## amorphous GaZnO_x (Ga/Zn = 1/1), O atom (bonded to 2 Ga and 1 Zn; 2.73 Å from the defect) at an O vacancy holding two H (charge +2; as one H on metal and a hydroxyl; the missing O was bonded to 2 Ga and 1 Zn; nearest metals Ga at 1.5 Å, Zn at 2.4 Å, Ga at 2.5 Å, Zn at 3.1 Å and Zn at 3.3 Å)
r²SCAN results
remark: not checked against measurements; a learned potential made the glass; without the cell's charged background, about 0.2 eV higher per unit of positive charge; with the core hole its sign may differ
O 1s binding energy shift without final-state effects, relative to the O average in the defect-free film: 0.01 eV
initial-state O 1s core-level binding energy shift relative to the same atom in the defect-free structure: -0.01 eV

## In-Ga-Zn oxide (amorphous, 1:1:4 metal atomic ratio), O atom (neighbours Ga at 1.96 Å (which has 4 O), Zn at 1.97 Å (4 O), Zn at 2.14 Å (4 O), Zn at 2.14 Å (4 O); 1.78 Å from the defect) at an O vacancy (charge +2; the missing O was bonded to 1 Ga and 3 Zn; nearest metals Ga at 1.8 Å, Zn at 2.0 Å, Zn at 2.3 Å, Zn at 2.5 Å and Ga at 2.9 Å)
r²SCAN results
remark: not checked against measurements; a learned potential made the glass; without the cell's charged background, about 0.2 eV higher per unit of positive charge; with the core hole its sign may differ
O 1s binding energy shift without final-state effects, relative to the O average in the defect-free film: 0.85 eV
initial-state O 1s core-level binding energy shift relative to the same atom in the defect-free structure: 1.47 eV

## amorphous InZnO_x (In/Zn = 1/2), O atom (bonded to 3 In and 1 Zn; 3.78 Å from the defect) at an O vacancy (charge +2; the missing O was bonded to 2 In and 2 Zn; nearest metals Zn at 2.1 Å, Zn at 2.3 Å, In at 2.4 Å, In at 2.4 Å and Zn at 2.8 Å)
r²SCAN results
remark: not checked against measurements; a learned potential made the glass; includes a lasting rearrangement of the glass; without the cell's charged background, about 0.2 eV higher per unit of positive charge; with the core hole its sign may differ
O 1s binding energy shift without final-state effects, relative to the O average in the defect-free film: -0.04 eV
initial-state O 1s core-level binding energy shift relative to the same atom in the defect-free structure: 0.06 eV

## a-InGaZnO$_4$ (low density, 4.75 g/cc), O atom (bonded to 1 In, 1 Ga and 1 Zn; to 2 In, 1 Ga and 1 Zn without the defect; 3.94 Å from the defect) at an O vacancy (charge +2; the missing O was bonded to 3 In and 1 Ga; nearest metals In at 2.0 Å, In at 2.2 Å, Ga at 2.4 Å, In at 2.8 Å and Zn at 3.6 Å)
r²SCAN results
remark: not checked against measurements; a learned potential made the glass; includes a lasting rearrangement of the glass; without the cell's charged background, about 0.2 eV higher per unit of positive charge; with the core hole its sign may differ
O 1s binding energy shift without final-state effects, relative to the O average in the defect-free film: -0.22 eV
initial-state O 1s core-level binding energy shift relative to the same atom in the defect-free structure: -0.04 eV

## In-Ga-Zn oxide (amorphous, 3:1:1 metal atomic ratio), O atom (bonded to 1 In, 2 Ga and 1 Zn; 3.68 Å from the defect) at an O vacancy with one H 3.6 Å away (charge -1; as H on metal; the missing O was bonded to 2 In and 1 Zn; the metals nearest to the vacant site are In at 1.6 Å, In at 2.1 Å, In at 2.2 Å, Zn at 2.6 Å and Zn at 3.1 Å)
r²SCAN results
remark: not checked against measurements; a learned potential made the glass; it may ionize in a larger cell; metals trap two of the electrons, and in HSE06 such forms are almost never as stable as charge +1; without the cell's charged background, about 0.2 eV higher per unit of positive charge; with the core hole its sign may differ
O 1s binding energy shift without final-state effects, relative to the O average in the defect-free film: 0.16 eV
initial-state O 1s core-level binding energy shift relative to the same atom in the defect-free structure: 0.02 eV

## amorphous GaZnO_x (Ga/Zn = 1/2), O atom (bonded to 1 Ga and 3 Zn; 2.46 Å from the defect) at an O vacancy (charge 0; the missing O was bonded to 1 Ga and 2 Zn; nearest metals Ga at 1.5 Å, Zn at 1.5 Å, Zn at 1.9 Å, Ga at 3.0 Å and Zn at 3.3 Å)
r²SCAN results
remark: not checked against measurements; a learned potential made the glass; with the core hole its sign may differ
O 1s binding energy shift without final-state effects, relative to the O average in the defect-free film: 0.00 eV
initial-state O 1s core-level binding energy shift relative to the same atom in the defect-free structure: 0.23 eV

## amorphous GaZnO_x (Ga/Zn = 2/1), O atom (bonded to 3 Ga; 3.14 Å from the defect) at interstitial H (charge +1; as a hydroxyl; nearest metals Ga at 2.5 Å, Zn at 2.6 Å, Ga at 3.2 Å, Zn at 3.3 Å and Ga at 3.3 Å)
r²SCAN results
remark: not checked against measurements; a learned potential made the glass; includes a lasting rearrangement of the glass; without the cell's charged background, about 0.2 eV higher per unit of positive charge; with the core hole its sign may differ
O 1s binding energy shift without final-state effects, relative to the O average in the defect-free film: 0.91 eV
initial-state O 1s core-level binding energy shift relative to the same atom in the defect-free structure: 0.09 eV

## amorphous In-Zn oxide (In:Zn = 5:1), O atom (bonded to 4 In; 3.10 Å from the defect) at interstitial H (charge +1; as a hydroxyl; nearest metals In at 2.7 Å, Zn at 2.7 Å, In at 2.8 Å, In at 2.9 Å and In at 3.2 Å)
r²SCAN results
remark: not checked against measurements; a learned potential made the glass; includes a lasting rearrangement of the glass; without the cell's charged background, about 0.2 eV higher per unit of positive charge; with the core hole its sign may differ
O 1s binding energy shift without final-state effects, relative to the O average in the defect-free film: -0.35 eV
initial-state O 1s core-level binding energy shift relative to the same atom in the defect-free structure: -0.10 eV

## amorphous InGaO_x (In/Ga = 1/2), O atom (bonded to 1 In and 2 Ga; 3.69 Å from the defect) at an O vacancy (charge +2; the missing O was bonded to 2 In and 2 Ga; nearest metals Ga at 2.3 Å, In at 2.4 Å, Ga at 2.4 Å, In at 2.4 Å and Ga at 3.3 Å)
r²SCAN results
remark: not checked against measurements; a learned potential made the glass; without the cell's charged background, about 0.2 eV higher per unit of positive charge; with the core hole its sign may differ
O 1s binding energy shift without final-state effects, relative to the O average in the defect-free film: 0.21 eV
initial-state O 1s core-level binding energy shift relative to the same atom in the defect-free structure: 0.12 eV

## amorphous InGaO_x (In/Ga = 1/5), O atom (bonded to 1 In and 2 Ga; 3.03 Å from the defect) at an O vacancy holding one H (charge -1; as H on metal; the missing O was bonded to 1 In and 2 Ga; nearest metals Ga at 1.3 Å, Ga at 2.0 Å, In at 2.2 Å, Ga at 3.5 Å and Ga at 3.6 Å)
r²SCAN results
remark: not checked against measurements; a learned potential made the glass; metals trap two of the electrons, and in HSE06 such forms are almost never as stable as charge +1; without the cell's charged background, about 0.2 eV higher per unit of positive charge; with the core hole its sign may differ
O 1s binding energy shift without final-state effects, relative to the O average in the defect-free film: -0.36 eV
initial-state O 1s core-level binding energy shift relative to the same atom in the defect-free structure: -0.01 eV

## amorphous In-Ga-Zn oxide (In:Ga:Zn = 2:3:1), O atom (bonded to 2 In, 1 Ga and 1 Zn; 3.32 Å from the defect) at an O vacancy (charge +2; the missing O was bonded to 1 In, 2 Ga and 1 Zn; nearest metals In at 2.0 Å, Ga at 2.0 Å, Zn at 2.2 Å, Ga at 2.4 Å and Ga at 3.4 Å)
r²SCAN results
remark: not checked against measurements; a learned potential made the glass; includes a lasting rearrangement of the glass; without the cell's charged background, about 0.2 eV higher per unit of positive charge; with the core hole its sign may differ
O 1s binding energy shift without final-state effects, relative to the O average in the defect-free film: 0.15 eV
initial-state O 1s core-level binding energy shift relative to the same atom in the defect-free structure: 0.32 eV

## In-Ga-Zn oxide (amorphous, 10:1:1 metal atomic ratio), O atom (bonded to 3 In and 1 Zn; 2.53 Å from the defect) at an O vacancy (charge +2; the missing O was bonded to 4 In; nearest metals In at 2.1 Å, In at 2.2 Å, In at 2.5 Å, In at 2.6 Å and Zn at 3.4 Å)
r²SCAN results
remark: not checked against measurements; a learned potential made the glass; without the cell's charged background, about 0.2 eV higher per unit of positive charge; with the core hole its sign may differ
O 1s binding energy shift without final-state effects, relative to the O average in the defect-free film: 0.32 eV
initial-state O 1s core-level binding energy shift relative to the same atom in the defect-free structure: 0.34 eV

## amorphous GaZnO_x (Ga/Zn = 5/1), O atom (bonded to 3 Ga; 3.30 Å from the defect) at an O vacancy holding two H (charge +2; as one H on metal and a hydroxyl; the missing O was bonded to 3 Ga; nearest metals Ga at 1.8 Å, Ga at 1.8 Å, Ga at 2.5 Å, Ga at 3.3 Å and Ga at 3.4 Å)
r²SCAN results
remark: not checked against measurements; a learned potential made the glass; without the cell's charged background, about 0.2 eV higher per unit of positive charge; with the core hole its sign may differ
O 1s binding energy shift without final-state effects, relative to the O average in the defect-free film: 0.83 eV
initial-state O 1s core-level binding energy shift relative to the same atom in the defect-free structure: 0.03 eV

## In-Ga-Zn oxide (amorphous, 1:2:1 metal atomic ratio), O atom (bonded to 1 In and 2 Ga; 3.73 Å from the defect) at an O vacancy (charge +2; the missing O was bonded to 1 In and 2 Ga; nearest metals Ga at 2.1 Å, Ga at 2.3 Å, In at 3.2 Å, In at 3.4 Å and Ga at 3.5 Å)
r²SCAN results
remark: not checked against measurements; a learned potential made the glass; the structure isn't a minimum in HSE06; includes a lasting rearrangement of the glass; without the cell's charged background, about 0.2 eV higher per unit of positive charge; with the core hole its sign may differ
O 1s binding energy shift without final-state effects, relative to the O average in the defect-free film: -0.35 eV
initial-state O 1s core-level binding energy shift relative to the same atom in the defect-free structure: -0.05 eV

## amorphous GaZnO_x (Ga/Zn = 1/5), O atom (bonded to 4 Zn; 2.79 Å from the defect) at interstitial H (charge -1; as H on metal; nearest metals Zn at 1.7 Å, Zn at 1.7 Å, Zn at 2.2 Å, Zn at 2.8 Å and Zn at 3.4 Å)
r²SCAN results
remark: not checked against measurements; a learned potential made the glass; usually not the lowest form at this charge; without the cell's charged background, about 0.2 eV higher per unit of positive charge; with the core hole its sign may differ
O 1s binding energy shift without final-state effects, relative to the O average in the defect-free film: 0.47 eV
initial-state O 1s core-level binding energy shift relative to the same atom in the defect-free structure: -0.20 eV

## amorphous In-Ga-Zn oxide (In:Ga:Zn = 5:1:6), O atom (bonded to 2 In and 2 Zn; to 2 In and 1 Zn without the defect; 2.60 Å from the defect) at interstitial H (charge +1; as a hydroxyl; nearest metals Zn at 2.2 Å, In at 2.5 Å, Zn at 2.5 Å, In at 2.5 Å and In at 2.6 Å)
r²SCAN results
remark: not checked against measurements; a learned potential made the glass; without the cell's charged background, about 0.2 eV higher per unit of positive charge; with the core hole its sign may differ
O 1s binding energy shift without final-state effects, relative to the O average in the defect-free film: 0.30 eV
initial-state O 1s core-level binding energy shift relative to the same atom in the defect-free structure: 0.60 eV

## amorphous In-Ga-Zn oxide (In:Ga:Zn = 2:1:1), O atom (bonded to 2 In and 1 Ga; 2.59 Å from the defect) at two interstitial H from a split H2 (charge 0; as one H on metal and a hydroxyl; the metals nearest to either H are In at 1.7 Å, Zn at 2.5 Å, Ga at 2.6 Å, In at 2.6 Å and Ga at 3.0 Å)
r²SCAN results
remark: not checked against measurements; a learned potential made the glass; the structure isn't a minimum in HSE06; with the core hole its sign may differ
O 1s binding energy shift without final-state effects, relative to the O average in the defect-free film: -0.13 eV
initial-state O 1s core-level binding energy shift relative to the same atom in the defect-free structure: -0.09 eV

## amorphous InGaO_x (In/Ga = 2/1), O atom (bonded to 2 In and 1 Ga; 2.52 Å from the defect) at interstitial H (charge +1; as a hydroxyl; nearest metals Ga at 2.6 Å, In at 2.7 Å, In at 2.8 Å, In at 2.8 Å and Ga at 3.1 Å)
r²SCAN results
remark: not checked against measurements; a learned potential made the glass; without the cell's charged background, about 0.2 eV higher per unit of positive charge; with the core hole its sign may differ
O 1s binding energy shift without final-state effects, relative to the O average in the defect-free film: -0.07 eV
initial-state O 1s core-level binding energy shift relative to the same atom in the defect-free structure: 0.19 eV

## In-Ga-Zn oxide (amorphous, 2:1:3 metal atomic ratio), O atom (bonded to 1 In, 1 Ga and 2 Zn; to 1 In, 1 Ga and 1 Zn without the defect; 3.83 Å from the defect) at an O vacancy (charge +2; the missing O was bonded to 2 Ga and 1 Zn; nearest metals Ga at 1.4 Å, Zn at 2.2 Å, Ga at 2.5 Å, Zn at 2.7 Å and Zn at 2.8 Å)
r²SCAN results
remark: not checked against measurements; a learned potential made the glass; includes a lasting rearrangement of the glass; without the cell's charged background, about 0.2 eV higher per unit of positive charge; with the core hole its sign may differ
O 1s binding energy shift without final-state effects, relative to the O average in the defect-free film: -0.02 eV
initial-state O 1s core-level binding energy shift relative to the same atom in the defect-free structure: 0.03 eV

## amorphous-phase In$_2$O$_3$, O atom (bonded to 4 In; 2.83 Å from the defect) at an O vacancy (charge 0; the missing O was bonded to 4 In; nearest metals In at 2.0 Å, In at 2.1 Å, In at 2.3 Å, In at 2.8 Å and In at 3.4 Å)
r²SCAN results
remark: not checked against measurements; a learned potential made the glass; the structure isn't a minimum in HSE06; it may ionize in a larger cell; with the core hole its sign may differ
O 1s binding energy shift without final-state effects, relative to the O average in the defect-free film: 0.11 eV
initial-state O 1s core-level binding energy shift relative to the same atom in the defect-free structure: 0.25 eV

## amorphous-phase Ga$_2$O$_3$, O atom (bonded to 3 Ga; 3.69 Å from the defect) at interstitial H (charge +1; as a hydroxyl; nearest metals Ga at 2.3 Å, Ga at 2.4 Å, Ga at 2.4 Å, Ga at 2.5 Å and Ga at 2.9 Å)
r²SCAN results
remark: not checked against measurements; a learned potential made the glass; without the cell's charged background, about 0.2 eV higher per unit of positive charge; with the core hole its sign may differ
O 1s binding energy shift without final-state effects, relative to the O average in the defect-free film: 0.52 eV
initial-state O 1s core-level binding energy shift relative to the same atom in the defect-free structure: 0.28 eV

## In-Ga-Zn oxide (amorphous, 1:4:1 metal atomic ratio), O atom (bonded to 1 In and 2 Ga; 2.99 Å from the defect) at interstitial H (charge -1; as a hydroxyl; nearest metals Ga at 2.5 Å, Zn at 2.7 Å, In at 2.7 Å, Ga at 3.0 Å and In at 3.0 Å)
r²SCAN results
remark: not checked against measurements; a learned potential made the glass; it may ionize in a larger cell; metals trap two of the electrons, and in HSE06 such forms are almost never as stable as charge +1; includes a lasting rearrangement of the glass; without the cell's charged background, about 0.2 eV higher per unit of positive charge; with the core hole its sign may differ
O 1s binding energy shift without final-state effects, relative to the O average in the defect-free film: -0.09 eV
initial-state O 1s core-level binding energy shift relative to the same atom in the defect-free structure: -0.29 eV

## amorphous InZnO_x (In/Zn = 2/1), O atom (bonded to 3 In and 1 Zn; 2.82 Å from the defect) at an O vacancy holding two H (charge 0; as two H on metals; the missing O was bonded to 4 In; nearest metals In at 1.7 Å, In at 2.4 Å, In at 2.4 Å, In at 2.8 Å and Zn at 3.7 Å)
r²SCAN results
remark: not checked against measurements; a learned potential made the glass; includes a lasting rearrangement of the glass; with the core hole its sign may differ
O 1s binding energy shift without final-state effects, relative to the O average in the defect-free film: 0.69 eV
initial-state O 1s core-level binding energy shift relative to the same atom in the defect-free structure: 0.20 eV

## amorphous In-Ga-Zn oxide (In:Ga:Zn = 3:2:1), O atom (bonded to 2 In and 2 Ga; 2.82 Å from the defect) at an O vacancy with one H 3.5 Å away (charge -1; as H on metal; the missing O was bonded to 1 Ga and 3 Zn; the metals nearest to the vacant site are Zn at 1.5 Å, Ga at 1.7 Å, Zn at 2.0 Å, In at 3.3 Å and Ga at 3.5 Å)
r²SCAN results
remark: not checked against measurements; a learned potential made the glass; metals trap two of the electrons, and in HSE06 such forms are almost never as stable as charge +1; without the cell's charged background, about 0.2 eV higher per unit of positive charge; with the core hole its sign may differ
O 1s binding energy shift without final-state effects, relative to the O average in the defect-free film: 0.54 eV
initial-state O 1s core-level binding energy shift relative to the same atom in the defect-free structure: -0.04 eV

## amorphous InGaO_x (In/Ga = 3/1), O atom (bonded to 4 In; 3.94 Å from the defect) at an O vacancy holding two H (charge +2; as one H on metal and a hydroxyl; the missing O was bonded to 3 In and 1 Ga; nearest metals Ga at 2.0 Å, In at 2.1 Å, In at 2.2 Å, In at 2.4 Å and In at 3.6 Å)
r²SCAN results
remark: not checked against measurements; a learned potential made the glass; without the cell's charged background, about 0.2 eV higher per unit of positive charge; with the core hole its sign may differ
O 1s binding energy shift without final-state effects, relative to the O average in the defect-free film: 0.02 eV
initial-state O 1s core-level binding energy shift relative to the same atom in the defect-free structure: 0.20 eV

## amorphous InZnO_x (In/Zn = 1/1), O atom (bonded to 3 In and 1 Zn; 2.87 Å from the defect) at an O vacancy (charge 0; the missing O was bonded to 2 In and 2 Zn; nearest metals In at 1.7 Å, In at 2.0 Å, Zn at 2.1 Å, Zn at 2.5 Å and In at 3.6 Å)
r²SCAN results
remark: not checked against measurements; a learned potential made the glass; with the core hole its sign may differ
O 1s binding energy shift without final-state effects, relative to the O average in the defect-free film: 0.05 eV
initial-state O 1s core-level binding energy shift relative to the same atom in the defect-free structure: 0.07 eV

## amorphous InGaO_x (In/Ga = 1/1), O atom (bonded to 2 In and 1 Ga; 3.63 Å from the defect) at interstitial H (charge -1; as a hydroxyl; nearest metals In at 2.5 Å, In at 2.5 Å, In at 2.6 Å, In at 2.8 Å and Ga at 3.0 Å)
r²SCAN results
remark: not checked against measurements; a learned potential made the glass; metals trap two of the electrons, and in HSE06 such forms are almost never as stable as charge +1; includes a lasting rearrangement of the glass; without the cell's charged background, about 0.2 eV higher per unit of positive charge; with the core hole its sign may differ
O 1s binding energy shift without final-state effects, relative to the O average in the defect-free film: 0.11 eV
initial-state O 1s core-level binding energy shift relative to the same atom in the defect-free structure: 0.32 eV

## In-Ga-Zn oxide (amorphous, 1:1:2 metal atomic ratio), O atom (bonded to 2 In and 1 Zn; 3.62 Å from the defect) at an O vacancy (charge 0; the missing O was bonded to 1 In and 2 Zn; nearest metals Zn at 1.6 Å, Zn at 1.6 Å, In at 2.1 Å, Zn at 2.8 Å and In at 3.0 Å)
r²SCAN results
remark: not checked against measurements; a learned potential made the glass; with the core hole its sign may differ
O 1s binding energy shift without final-state effects, relative to the O average in the defect-free film: -0.59 eV
initial-state O 1s core-level binding energy shift relative to the same atom in the defect-free structure: 0.00 eV

## amorphous In-Zn oxide (In:Zn = 1:3), O atom (bonded to 1 In and 3 Zn; 2.86 Å from the defect) at interstitial H (charge -1; as H on metal; nearest metals Zn at 1.5 Å, Zn at 1.8 Å, Zn at 2.1 Å, Zn at 2.7 Å and Zn at 3.1 Å)
r²SCAN results
remark: not checked against measurements; a learned potential made the glass; usually not the lowest form at this charge; without the cell's charged background, about 0.2 eV higher per unit of positive charge; with the core hole its sign may differ
O 1s binding energy shift without final-state effects, relative to the O average in the defect-free film: -0.17 eV
initial-state O 1s core-level binding energy shift relative to the same atom in the defect-free structure: 0.06 eV

## In-Ga-Zn oxide (amorphous, 4:1:1 metal atomic ratio), O atom (bonded to 4 In; 1.81 Å from the defect) at an O vacancy with one H 3.7 Å away (charge -1; as H on metal; the missing O was bonded to 4 In; the metals nearest to the vacant site are Ga at 1.7 Å, In at 1.7 Å, In at 1.8 Å, In at 3.2 Å and Zn at 3.6 Å)
r²SCAN results
remark: not checked against measurements; a learned potential made the glass; it may ionize in a larger cell; metals trap two of the electrons, and in HSE06 such forms are almost never as stable as charge +1; without the cell's charged background, about 0.2 eV higher per unit of positive charge; with the core hole its sign may differ
O 1s binding energy shift without final-state effects, relative to the O average in the defect-free film: -0.28 eV
initial-state O 1s core-level binding energy shift relative to the same atom in the defect-free structure: 0.07 eV